First-principles data

| formula | symmetry | case | method | result |
|---|---|---|---|---|
| NaCl-type lanthanum monophosphide | - | temperature: 300, doping: 20 | r2SCAN meta-GGA | transport effective mass of electrons for n = 10²⁰ cm⁻³ at 300 K 0.20 m₀; Fermi surface complexity factor at 300 K for an electron concentration of 10²⁰ cm⁻³ 4.0; n-type PF_max (best axis, 300 K, τ = 10 fs) 7.8 μW/(cm K²); hole conductivity effective mass m*c (p = 10²⁰ cm⁻³, T = 300 K) 0.47 m₀; Fermi surface complexity factor at 300 K for a hole concentration of 10²⁰ cm⁻³ 3.3; maximum p-type power factor along the best axis at 300 K (τ = 10 fs) 12.3 μW/(cm K²) |
| H2AsIO4 | P2/c | - | r2SCAN+D4 | volume per atom 16 Å^3/atom |
| TaH (tantalum monohydride) | Cccm, #66 | element: H | r2SCAN, harmonic | frequency of the lowest-lying optic mode at the Brillouin-zone centre (r²SCAN, imaginary taken as negative) 76 1/cm; highest q = 0 phonon frequency from the analytic part of the r2SCAN dynamical matrix 1467 1/cm; min. cell-doubling phonon freq. (r2SCAN, imaginary as negative) 38 1/cm; r²SCAN minimum phonon frequency (negative if imaginary, otherwise set to 0) 0 1/cm; maximum phonon frequency (r2SCAN) 1475 1/cm; avg. phonon freq. (DFT, r2SCAN) 732 1/cm |
| 2H-MoTe2 | P63/mmc | - | r2SCAN+rVV10 | effective hole mass mh* along the direction of largest mass 1.88 m₀; splitting between the top two valence bands at the VBM 0.50 eV; closest approach in energy of the next band to the lowest conduction band in the vicinity of the CBM 0.42 eV; minimum splitting between the top two valence bands near the VBM 0.04 eV; electron Fermi surface complexity factor 6.1 |
| MgAl₂Si₂ | P-3m1, #164 | - | r2SCAN meta-GGA | volume per atom 19 Å^3/atom |
| AcAu₂ | P6/mmm, #191 | - | DFT (PBE) | formation energy -0.9 eV atom⁻¹ |
| LiUO₂(BO₃) | P-1, #2 | - | r2SCAN+rVV10 | formation energy -2.9 eV atom⁻¹ |
| Zn₃Al₂Te₆ | R3, #146 | - | HSE06 hybrid DFT | calculated Eg 2.5 eV |